Computed values

formula & case & functional & remark & lowest eigenvalue of the elastic dipole tensor (positive for lattice expansion) [eV] & median of the three elastic dipole tensor eigenvalues (positive when the crystal tends to expand) [eV] & elastic dipole tensor, max. principal value (> 0 for expansion) [eV] \\
\hline
rocksalt titanium(IV) carbide & boron–vacancy complex (B$_\text{C}$–v$_\text{C}$), in the lowest form on its migration path & DFT (PBEsol) & a rival form or path lies close; not checked against measurements & 3.9 & 4.6 & 5.8 \\